Computed values

Compound & Case & Method & Remark & Insertion energy of the intact molecule from the gas phase to a site beside the bond in the empty glass [eV] \\
\hline
organosilicate glass (SiCOH) with CH3/Si = 1/3 (Si30C10O55H30 model) & reaction Si-O + H2S → Si-SH + H-O of one molecule with one Si-O bond, one scissile bond of 1.63 Å selected for a low-lying transition state, with 4 O around the target Si and 2 Si around the leaving O, whose other bond is at 126° to it & PBE0-D3(BJ) on r2SCAN+rVV10 geometries & not checked against measurements; the glass is a bond-switching model & -0.48 \\
amorphous hydrogenated silicon with 10 at.% hydrogen content (simulated as H12Si108) & reaction Si-H + H2S → Si-SH + H2 of one molecule with one Si-H bond, chosen typical bond 1.5 Å, attacked Si 1×H + 3×Si, leaving H 1×Si & r2SCAN on r2SCAN+rVV10 geometries & not checked against measurements; a learned potential made the glass; other bonds change too; some cells of the glass have a lower form & 0.02 \\
BPSG oxide with atomic ratios B/Si = 3/14 and P/Si = 2/14 (simulation cell Si28B6P4O75) & reaction Si-O + H2S → Si-SH + H-O of one molecule with one Si-O bond, one typical bond, r = 1.62 Å, θ(Si–O–Si) = 143°, nearest neighbors of attacked Si: 4 O, of leaving O: 2 Si & rev-vdW-DF2 on r2SCAN+rVV10 geometries & not checked against measurements; the glass is a bond-switching model & 0.48 \\
non-crystalline SiBCN with 8 atom % H (represented by Si28B24N54C8H10) & reaction B-C + CH3OH → B-OCH3 + H-C of one molecule with one B-C bond, for cleavage of one typical 1.6 Å bond between the attacked B center with 2 N and 1 C ligands and a leaving C shared by 2 B and 2 Si at 92, 118 and 121 degrees to that bond & PBE0-D3(BJ) on r2SCAN+rVV10 geometries & not checked against measurements; the glass is a bond-switching model; other bonds change too; this glass's gap and easiest reactions may be those of defects & -1.00 \\
phosphorus-doped oxide (PSG) with 1 P per 8 Si (Si32P4O74 cell) & reaction P-O + H2S → P-SH + H-O of one molecule with one P-O bond, one typical bond, r = 1.58 Å, θ(P–O–P) = 132°, nearest neighbors of attacked P: 4 O, of leaving O: 2 P & r2SCAN on r2SCAN+rVV10 geometries & not checked against measurements; the glass is a bond-switching model & 0.65 \\
amorphous GeS2 & reaction S-S + HBr → S-Br + H-S of one molecule with one S-S bond, at one 2.06 Å bond picked as typical, with the attacked S bonded to 2 S, and the leaving S to 1 S and 1 Ge at an angle of 96° to the bond & r2SCAN+rVV10 & not checked against measurements; a learned potential made the glass & -0.10 \\
hydrogenated amorphous silicon carbide (SiC:H) with 42% H (modelled as Si40C44H60) & reaction Si-H + H2S → Si-SH + H2 of one molecule with one Si-H bond, at one 1.48 Å bond picked as typical, with the attacked Si bonded to 1 H, 1 C and 2 Si, and the leaving H to 1 Si & PBE0-D3(BJ) on r2SCAN+rVV10 geometries & not checked against measurements; the glass is a bond-switching model & -0.10 \\